DFT results

formula & space group & system & method & remark & result \\
\hline
ordered Hg0.375Zn0.625Te & Cm, No. 8 & point defect Al_Zn (site 3 of 4), sublattice concentration 1/10 & DFT-HSE06 & - & substitutional energy 1.13 eV \\
Pd3In & P6_3/mmc, No. 194 & - & DFT-PBEsol & without LO-TO splitting & ω_max(Γ) 213 cm^-1 \\
BaLaTi2O6 & P4/mmm, No. 123 & - & r2SCAN+SOC & - & D(E) averaged from about 0.4 eV below to about 0.4 eV above E_F 0.278 states/eV per atom \\
BaAs2Te2Se6(110) slab & P-1, No. 2 & t_film = 13.0 Å & DFT-HSE06 & - & theoretical band gap E_g 1.51 eV \\
SrAu3 & R-3m, No. 166 & - & PET-OMat-S (machine-learned potential) & - & lowest q = 0 optical phonon frequency ν_opt (minus sign if imaginary) 32.53 cm^-1 \\
V3Co & Pm-3n, No. 223 & point defect Au_Co, sublattice concentration 1/8 & AM05 & - & D(E) averaged from about 0.4 eV below to about 0.4 eV above E_F 1.181 states/eV per atom \\
CsRb3Cu2As2 & Pm, No. 6 & neutral point defect V_Rb (next to 4 As, 2 Cs, 4 Cu and 5 Rb), 32-atom supercell & N12 & doubtful: the moment doesn't fit the electron count, so bands are partly filled on this k-mesh & theoretical largest energy gap near the Fermi level 0.802 eV; theoretical energy of the lowest unoccupied state relative to the highest occupied state 0.000 eV \\
Ba2Ca3Ag2 & C2/m, No. 12 & - & HSE03 & - & D(E) averaged from about 0.2 eV below to about 0.2 eV above E_F 0.779 states/eV per atom \\
Sc2Ni3Zn & P6_3/mmc, No. 194 & point defect Mg_Sc, sublattice concentration 1/12 & PET-OMAD-S (machine-learned potential) & - & substitutional energy 0.52 eV \\
Ta5Rh4Pt & P4/mmm, No. 123 & - & DFT-r2SCAN & - & formation energy -0.54 eV atom⁻¹ \\
potassium μ-oxo-bis(pentachlororuthenate(IV)) (K4Ru2OCl10) & I4/mmm, No. 139 & point defect Te_Cl (1-fold site), sublattice concentration 1/20 & GW (G0W0 from r2SCAN) & - & theoretical largest energy gap near the Fermi level 1.605 eV; theoretical energy of the lowest unoccupied state relative to the highest occupied state 1.605 eV \\
La6AuAg2 & P-3m1 & - & PET-OMAD-S (machine-learned potential) & - & elastic constant C44 2.76 GPa; Hill-averaged Poisson ratio 0.438; isotropic aggregate V_P 2.525 km s⁻¹; polycrystalline transverse sound velocity 0.841 km s⁻¹; Debye temperature (elastic) 93.17 K \\
In5GaP3As3 & Cm, No. 8 & neutral point defect F_i, 36-atom supercell, referenced to the pure elements & DFT-HSE06 & doubtful: it includes the strain energy of another functional's geometry & defect formation energy -1.63 eV \\
MgZrNi2 & - & (110) film, about 9 Å thick, with Zn for the outermost Mg & vdW-DF-cx & - & work function Φ 3.71 eV \\
ordered In0.25Ga0.75Se & P2/m, No. 10 & two-dimensional (2D) nanosheet, 1-layer slab & r2SCAN+D3(BJ) & - & CBM effective mass 0.18 m0 \\
Nb2W3Si3C8 & P3m1, No. 156 & - & DFT-PBEsol & - & D(E) averaged from about 0.4 eV below to about 0.4 eV above E_F 0.471 states/eV per atom \\
Hf2MoFe3 & R-3m, No. 166 & - & DFT-HSE06 & not the ground state & D(E) averaged from about 0.4 eV below to about 0.4 eV above E_F 0.417 states/eV per atom; spin polarization around the Fermi energy 31.90 %; largest atomic spin magnetic moment 2.917 Bohr magnetons \\
SrZn3 & R-3m, No. 166 & - & MACE-MPA-0 (machine-learned potential) & - & B_0 41 GPa \\
LaY3Te4 & Cmmm, No. 65 & neutral point defect V_Y (site 1 of 2), 48-atom supercell & r2SCAN+rVV10 & - & D(E) averaged from about 0.4 eV below to about 0.4 eV above E_F 0.574 states/eV per atom \\
MgMnC2O6 & R-3, No. 148 & neutral point defect V_C, 40-atom supercell & DFT-PBEsol & - & M_tot per cell 16 Bohr magnetons; largest atomic spin magnetic moment 4.154 Bohr magnetons \\
Au3CuIn & Pmmn, No. 59 & - & DFT-r2SCAN & - & mean atomic volume 18.4 Å3/atom \\
KNaGdTaO5 & P4/nmm, No. 129 & - & DFT-r2SCAN & - & formation energy -2.97 eV atom⁻¹ \\
CoCu5Al & I4mm, No. 107 & - & SevenNet-0 (machine-learned potential) & without LO-TO splitting & ω_max(Γ) 327 cm^-1 \\
FrLiHgSe2 & I-4m2, No. 119 & point defect Bi_Se, sublattice concentration 1/10 & DFT-r2SCAN & - & substitutional energy 2.18 eV \\
Fe6B2Si & Immm, No. 71 & point defect Os_Fe (10-fold site), sublattice concentration 1/24 & DFT-r2SCAN & - & D(E) averaged from about 0.4 eV below to about 0.4 eV above E_F 0.600 states/eV per atom; spin polarization around the Fermi energy -35.06 %; M_tot per cell 52.18 Bohr magnetons; largest atomic spin magnetic moment 2.626 Bohr magnetons \\
MgYCo4 & F-43m & - & PBEsol+DMFT & - & largest long-lived d-shell local moment in the paramagnetic state 0.586 Bohr magnetons; largest instantaneous d-electron local moment 1.527 Bohr magnetons; ratio of the quasiparticle effective mass to the band mass 2.045 \\
AuGeP2 & I-42d & neutral P vacancy, 32-atom cell, from the pure elements & MS0 & doubtful: it includes the strain energy of another functional's geometry & defect formation energy 1.30 eV \\
Ca4IrO6 & R-3c, No. 167 & point defect Cd_Ir, sublattice concentration 1/4 & DFT-HSE06 & doubtful: it includes the strain energy of another functional's geometry & substitutional energy 1.82 eV \\
CaAu4Ag2 & I4/mmm, No. 139 & - & DFT-r2SCAN & - & D(E) averaged from about 0.2 eV below to about 0.2 eV above E_F 0.305 states/eV per atom \\
Ti3AlC & Pm-3m & V substituting for Ti, 1 in 24 & DFT-r2SCAN & - & substitutional energy 0.77 eV \\
Ba2SnBi2(100) slab & Cmc2_1, No. 36 & t_film = 7.0 Å & DFT-HSE06 & - & specific surface energy 0.50 J m⁻² \\
MgTi4InC2 & P-6m2, No. 187 & point defect Pb_Mg, sublattice concentration 1/4 & DFT-PBEsol & - & D(E) averaged from about 0.4 eV below to about 0.4 eV above E_F 0.546 states/eV per atom \\